{"compound": "Cs₄Au₂BiP", "space_group": "Amm2", "method": "hybrid DFT (HSE06)", "average volume per atom [A^3/atom]": 40.7}